Bi5Sb7(010) surface (space group Cm, monoclinic), 13.2 Å film; PBEsol (remark: doubtful: the cells may differ in a second way, such as a distortion that only some of them made, so their differences needn't come from the stated change); E_vac − E_VBM 4.35 eV